Simulation summary

## intermetallic Mn2Pd7Sn3 (I4/mmm), neutral palladium vacancy (next to 8 Pd and 6 Sn), 24-atom simulation cell, with respect to the elemental phases
DFT-HSE06 results
remark: doubtful: it includes the strain energy of another functional's geometry
defect formation enthalpy ΔHf: 1.30 eV